{"compound": "BrIPb", "space_group": "R-3m, no. 166", "system": "-1% biaxial strain in the (0001) plane", "method": "rVV10", "remark": "without LO-TO splitting", "ω_max(Γ) [1/cm]": 133}
{"compound": "Al2B3N5", "space_group": "R3m", "system": "at 10 GPa", "method": "vdW-DF2", "atomic volume [Å³ per atom]": 8}